According to SevenNet-0 (machine-learned potential), tetragonal Al2GeSe [I-42d, #122] has a softest optical mode frequency at q = 0 (negative if unstable) of 76.95 cm⁻¹.

According to PET-OMat-S (machine-learned potential), monoclinic Zn3Sn2SiP6 [C2, #5] has a softest optical mode frequency at q = 0 (negative if unstable) of 80.31 cm⁻¹.